First-principles data

According to r²SCAN, FeGaB (space group Pmma) has a net spin moment of 0.00 μB per atom.
At the r²SCAN level, YNi6Si6 (space group P-4b2) shows a net spin moment of 0.00 μB per atom.
According to r²SCAN+U+rVV10, brannerite-type MgV2O6 has a net spin moment of 0.00 μB per atom.
At the PBEsol level, Sc2Hg4Zn (space group P4/mmm) (remark: the magnetic order is undecided) shows a net spin moment of 0.09 μB per atom.
According to r²SCAN, Ni5Zn3In2 (space group C2/m) (remark: the magnetic order is undecided) has a net spin moment of 0.07 μB per atom.
At the r²SCAN level, BeAl4B2O10 (space group Pc) shows a net spin moment of 0.00 μB per atom.
At the HSE06 level, Mg5Mn2O8 (space group Immm) (remark: the magnetic order is undecided) shows a net spin moment of 0.00 μB per atom.
According to r²SCAN+rVV10, scheelite ScVO4 has a net spin moment of 0.00 μB per atom.